First-principles data

(001)-oriented rock salt hafnium(III) nitride surface, 13.6 Å slab by RPBE => density of electronic states g(E) within roughly 0.2 eV on either side of the Fermi level 0.274 states/eV per atom
(10$\bar{1}$0)-oriented Nb1 W2 surface (P$\bar{3}$m1), 3.9 Å slab by DFT (PBEsol) => density of electronic states g(E) within roughly 0.2 eV on either side of the Fermi level 1.040 states/eV per atom
(11$\bar{2}$0)-oriented ordered Hf$_{0.75}$Ti$_{0.25}$C surface (R$\bar{3}$m), 6.4 Å slab by DFT-LDA => density of electronic states g(E) within roughly 0.2 eV on either side of the Fermi level 0.252 states/eV per atom
(010)-oriented Mo1 Ta1 W1 surface (Cmmm), 20.3 Å slab by DFT (PBE) => density of electronic states g(E) within roughly 0.2 eV on either side of the Fermi level 0.585 states/eV per atom
LaRu3SiSb (P-6m2), (11-20) surface, 8.6 Å film by DFT (PBEsol) => density of electronic states g(E) within roughly 0.2 eV on either side of the Fermi level 1.070 states/eV per atom
(010)-oriented C54 titanium disilicide surface, 10.2 Å slab by RPBE => density of electronic states g(E) within roughly 0.2 eV on either side of the Fermi level 0.527 states/eV per atom
As1 Cl1 Fe2 (P4mm), sheet, 1-layer slab by rev-vdW-DF2 => density of electronic states g(E) within roughly 0.2 eV on either side of the Fermi level 0.467 states/eV per atom, degree of spin polarisation around E$_F$ 36.65 %, largest atomic spin magnetic moment 2.290 Bohr magnetons
Ca1 Mn1 Zn2 (P4/nmm) by DFT (PBEsol) => density of electronic states g(E) within roughly 0.2 eV on either side of the Fermi level 0.715 states/eV per atom, degree of spin polarisation around E$_F$ -48.25 %, largest atomic spin magnetic moment 3.056 Bohr magnetons
(110)-oriented Cu1 Ni1 surface (P4/mmm), 7.0 Å slab by DFT (PBE) => density of electronic states g(E) within roughly 0.2 eV on either side of the Fermi level 1.109 states/eV per atom, degree of spin polarisation around E$_F$ -62.74 %, largest atomic spin magnetic moment 0.682 Bohr magnetons
B4 Mn2 W1 (Immm) by DFT (PBEsol) => density of electronic states g(E) within roughly 0.2 eV on either side of the Fermi level 0.310 states/eV per atom, degree of spin polarisation around E$_F$ -34.84 %, largest atomic spin magnetic moment 1.931 Bohr magnetons
Ag, (0001) film, about 7 Å thick, with Au for the outermost Ag by DFT (PBEsol) => density of electronic states g(E) within roughly 0.2 eV on either side of the Fermi level 0.300 states/eV per atom
merenskyite (palladium ditelluride), (10$\bar{1}$0) slab, 10.5 Å slab by DFT (PBEsol) => density of electronic states g(E) within roughly 0.2 eV on either side of the Fermi level 0.306 states/eV per atom